Computed values

| Crystal | Theory | Shortest distance to an Rh atom at the transition state of the lowest-barrier hop [Å] | z_TS − z_top(clean) for the lowest-barrier hop [Å] | Bader charge at the transition state of the lowest-barrier hop [e] | Magnitude of the adatom's Hirshfeld magnetic moment (spin only) at the easiest hop's transition state [Bohr magnetons] |
|---|---|---|---|---|---|
| a single Nb adatom on Rh(110) | PBEsol | 2.33 | 1.02 | 1.06 | 0.00 |